{"formula": "bare W(110)", "case": "tricarbonyl(trimethylenemethane)ruthenium adsorbed on a full inhibitor layer of butanal (bound by butanal → C4H7O* + ½ H2; 4.0 per nm²), 1.48 nm² cell", "xc": "r2SCAN+rVV10", "shortest distance from the molecule's C to an inhibitor's H [Å]": 2.63, "Δz of the precursor's Ru from the undisturbed layer's top heavy atom, positive above it [Å]": 2.3, "q_Bader of the adsorbed molecule [e]": -0.01}
{"formula": "clean TiN(100) surface", "case": "tricarbonyl(trimethylenemethane)ruthenium adsorbed on a full inhibitor layer of pyridine (bound by pyridine → C5H4N* + ½ H2; 4.5 per nm²), 1.78 nm² cell", "xc": "r2SCAN+rVV10", "remark": "its electronic state is in doubt", "shortest distance from the molecule's C to an inhibitor's H [Å]": 2.61, "Δz of the precursor's Ru from the undisturbed layer's top heavy atom, positive above it [Å]": 3.1, "q_Bader of the adsorbed molecule [e]": -0.01}